Calculated properties

Task: estimate the vdW-DF2 result for Cl1 Cs3 O4 S1 in P$\bar{4}$3m, #215.
Answer: Poisson's ratio (Hill average) 0.329, longitudinal speed of sound in a polycrystal 3.396 km/s, transverse speed of sound in a polycrystal 1.714 km/s and elastic Debye temperature 189.0 K

Q: What does GGA-PBEsol give for TaTiGe2 in P2/m?
A: The Poisson's ratio (Hill average) is 0.304, the longitudinal speed of sound in a polycrystal is 4.996 km/s, the transverse speed of sound in a polycrystal is 2.653 km/s and the elastic Debye temperature is 350.4 K.

Q: What does r2SCAN meta-GGA give for Fe6Co3Ni in Amm2?
A: The Poisson's ratio (Hill average) is 0.295, the longitudinal speed of sound in a polycrystal is 6.166 km/s, the transverse speed of sound in a polycrystal is 3.325 km/s and the elastic Debye temperature is 491.0 K.

Q: What does GGA-PBEsol give for Cu1 Hf1 Ni1 Pt1 in Pmmm, #47?
A: The Poisson's ratio (Hill average) is 0.365, the longitudinal speed of sound in a polycrystal is 4.362 km/s, the transverse speed of sound in a polycrystal is 2.012 km/s and the elastic Debye temperature is 279.1 K.

Q: What does MACE-MPA-0 (machine-learned potential) give for Al5 Cu1 O8 in F$\bar{4}$3m, #216?
A: The Poisson's ratio (Hill average) is 0.304, the longitudinal speed of sound in a polycrystal is 9.098 km/s, the transverse speed of sound in a polycrystal is 4.829 km/s and the elastic Debye temperature is 757.3 K.

Q: What does r2SCAN meta-GGA give for Al1 Hf1 Ir1 Ru1 in F$\bar{4}$3m, #216?
A: The Poisson's ratio (Hill average) is 0.263, the longitudinal speed of sound in a polycrystal is 5.486 km/s, the transverse speed of sound in a polycrystal is 3.111 km/s and the elastic Debye temperature is 415.8 K.

Task: estimate the GGA-PBEsol result for PdNi2Ga in P4/mmm.
Answer: Poisson's ratio (Hill average) 0.331, longitudinal speed of sound in a polycrystal 5.460 km/s, transverse speed of sound in a polycrystal 2.742 km/s and elastic Debye temperature 397.9 K

Q: What does GGA-PBEsol give for Cu1 Si1 Sr2 in Amm2, #38?
A: The Poisson's ratio (Hill average) is 0.276, the longitudinal speed of sound in a polycrystal is 3.981 km/s, the transverse speed of sound in a polycrystal is 2.215 km/s and the elastic Debye temperature is 244.4 K.

Task: estimate the HSE06 hybrid DFT result for O1 Sr3 Y1 in Pm$\bar{3}$m, #221.
Answer: Poisson's ratio (Hill average) 0.324

Q: What does GGA-PBEsol give for Ga1 Si1 Zr6 in Pm$\bar{3}$, #200?
A: The Poisson's ratio (Hill average) is 0.312, the longitudinal speed of sound in a polycrystal is 5.142 km/s, the transverse speed of sound in a polycrystal is 2.688 km/s and the elastic Debye temperature is 331.2 K.

Task: estimate the HSE06 hybrid DFT result for In1 La7 in Fm$\bar{3}$m, #225.
Answer: Poisson's ratio (Hill average) 0.305, longitudinal speed of sound in a polycrystal 2.644 km/s, transverse speed of sound in a polycrystal 1.401 km/s and elastic Debye temperature 142.3 K

Q: What does r2SCAN meta-GGA give for CaYIr4 in F-43m?
A: The Poisson's ratio (Hill average) is 0.329, the longitudinal speed of sound in a polycrystal is 4.640 km/s, the transverse speed of sound in a polycrystal is 2.343 km/s and the elastic Debye temperature is 299.5 K.

Q: What does AM05 give for F6 Li1 Tc1 in Fm$\bar{3}$m, #225?
A: The Poisson's ratio (Hill average) is 0.283, the longitudinal speed of sound in a polycrystal is 4.010 km/s, the transverse speed of sound in a polycrystal is 2.207 km/s and the elastic Debye temperature is 296.0 K.

Q: What does r2SCAN meta-GGA give for BaMnNiSbAs in C2221?
A: The Poisson's ratio (Hill average) is 0.311, the longitudinal speed of sound in a polycrystal is 3.468 km/s, the transverse speed of sound in a polycrystal is 1.816 km/s and the elastic Debye temperature is 210.8 K.

Q: What does PET-OMat-S (machine-learned potential) give for Ga2 Ge2 La1 Y1 in P$\bar{3}$m1, #164?
A: The Poisson's ratio (Hill average) is 0.226, the longitudinal speed of sound in a polycrystal is 4.297 km/s, the transverse speed of sound in a polycrystal is 2.557 km/s and the elastic Debye temperature is 297.7 K.

Q: What does HSE06 hybrid DFT give for Hf6 Ni1 Pt1 in Pm$\bar{3}$, #200?
A: The Poisson's ratio (Hill average) is 0.437.